Simulation summary

Mn in place of Al at the 180° domain wall on (10-10) in wurtzite AlN, the zigzag inversion boundary IDB*, charge -1, one defect per 93 Å² of wall, wall moving held flat by r2SCAN+rVV10 (remark: not checked against measurements; uncorrected for its images' field, which can attract the wall) -> energy barrier for the domain wall to step through the defect in the easier direction 3.046 eV, energy barrier for the DW to step through the point defect, hard direction of motion 3.279 eV, E_a for domain-wall motion past the defect (overall, easy direction) 3.280 eV, E_a for domain-wall motion past the defect (overall, hard direction) 3.280 eV
boron nitride in F-43m, C-for-N substitution paired with a B monovacancy, most stable geometry for each charge state by HSE06 (remark: not checked against measurements) -> ε(0/-1) − E_VBM at ΔV/V = -1.5% (hydrostatic) 2.094 eV, ε(0/-1) − E_VBM at ΔV/V = +1.5% (hydrostatic) 2.084 eV, ε(0/-1) − E_VBM at +2% (001) biaxial strain, lowest-energy orientation 1.810 eV, Fermi level above E_V at which the stable charge state changes between 0 and -1, for the lowest-energy defect orientation at -1% strain under uniaxial stress along [110] 2.014 eV, Fermi level above E_V at which the stable charge state changes between 0 and -1, for the lowest-energy defect orientation at +1% strain under uniaxial stress along [110] 1.982 eV
amorphous In-Ga-Zn oxide (In:Ga:Zn = 1:1:2), O atom (bonded to 4 Zn; 3.57 Å from the defect) at an O vacancy holding one H (charge -1; as H on metal; the missing O was bonded to 2 In and 2 Zn; nearest metals In at 1.7 Å, Zn at 1.9 Å, Zn at 2.0 Å, Zn at 2.6 Å and Zn at 3.3 Å) by r2SCAN (remark: such values missed their lab check; a learned potential made the glass; it may ionize in a larger cell; metals trap two of the electrons, and in HSE06 such forms are almost never as stable as charge +1; includes a lasting rearrangement of the glass) -> NQCC C_Q for ¹⁷O 3.59 MHz, EFG asymmetry parameter η 0.39
dissociative (e,2e) reaction of gas-phase C2F3Br leading to atomic F and rearranged CFBrCF⁺, parent molecule: bromotrifluoroethylene by CCSD(T)//ωB97X-D3(BJ) (remark: a ground state's spin is unsure) -> thermodynamic threshold energy at 0 K 14.93 eV
CH2CHCH adsorbed on (110)-oriented, Al/Ni-terminated NiAl after prior adsorption of 6.4 Al(CH3) per nm², cell cross-section 0.94 nm^2 by optB88-vdW//rev-vdW-DF2 (remark: the same calculation in rev-vdW-DF2 missed its lab check on clean surfaces; the layer rearranges into a higher form than its reference, and a lower one may exist; an adsorbed state may be short-lived) -> energy of formation from CH4(g) and H2(g) 4.68 eV, adsorption energy difference from the bare surface (positive if weaker) 1.29 eV
amorphous SiO2 with 4.1 OH/nm², reaction [C4H11O2Si]* + Mo(CO)6 → [C4H11O2Si]Mo(CO)5* + CO at a full inhibitor layer of butyltrihydroxysilane (bound by Si(nBu)(OH)3 + H* → SiC4H11O2* + H2O; 2.8 per nm²), less one molecule per cell,, simulation cell cross-section 1.45 nm² by optB88-vdW//r2SCAN+rVV10 (remark: not checked against measurements; one patch of a glass that a learned potential made; the slab has a lower form) -> transition-state level, with the zero of energy at the separated reactants 0.34 eV, activation barrier relative to the adsorbed state 1.39 eV, ΔE_r for forming the adsorbed products from the non-interacting reactants -0.02 eV, overall reaction energy, separated reactants to separated products -0.01 eV
AlN in P63mc, interstitial He at the prismatic stacking fault on (11-20), with a shift of 1/2[1-101], charge 0 by r2SCAN (remark: not checked against measurements) -> minimum segregation energy over the fault sites (E_seg < 0 when bound) -1.083 eV
SiHMe3 adsorbed on Mo(110), with half a layer of O in threefold hollows (2×1), coverage 0.89 per nm², reacted: split into SiC3H9 (on O) and H (on Mo), 1 Si-H bond opened by rev-vdW-DF2 (remark: not checked against measurements; other products may be lower) -> reactive adsorption energy from the gas (negative if exothermic) -1.65 eV
amorphous Al2O3 with 7.2 OH/nm², reaction MoCl5 → MoCl4* + Cl* at a full inhibitor layer of 1-octanethiol (bound by OctSH + OH* → C8H17S* + H2O; 4.5 per nm²), less one molecule per cell,, 1.11 nm² periodic slab, gas held at 10 Pa by transition-state theory on HSE06-D3(BJ)//r2SCAN+rVV10 (remark: not checked against measurements; from a constrained structure, not a true saddle; one patch of a glass that a learned potential made; the slab has a lower form; with estimated vibrations) -> log k (base 10, k in s⁻¹) for the surface reaction from the adsorbed state at 400 °C 2.7
wurtzite AlN co-doped with Ga (12.5% of cation sites) and La (12.5% of cation sites), no applied stress, one SQS realization with cell contents Al36Ga6La6N48, uniformly poled (one domain) by HSE06 (remark: the same calculation in r2SCAN+rVV10 missed its lab check) -> d33 6.7 pm/V, d31 -2.9 pm/V, d15 -6.2 pm/V, film piezoelectric modulus d33,f under substrate clamping, along c 4.70 pm/V
clean Si(001)-(2×1) with a subsurface P atom under the reaction site, reaction SiH3CH3(g) → SiH2CH3* + H* (dissociative adsorption) at the two atoms of one dimer (bare Si and bare Si), periodic surface cell, 2.36 nm² by r2SCAN+rVV10 -> R(Si-Si) in the transition-state geometry, new bond 2.88 Å, R(H-Si) in the transition-state geometry, new bond 1.59 Å, R(Si-H) in the transition-state geometry, bond broken 1.76 Å, minimum possible magnitude of the imaginary frequency at the saddle point 157 1/cm
aluminum and tantalum co-doped ZrO2, monoclinic P21/c polymorph, 12.5% and 12.5% of cation sites respectively, σ = 0, single SQS configuration, Zr24Al4Ta4O64 by r2SCAN+rVV10 (remark: not checked against measurements) -> ⟨ε_∞⟩ 4.80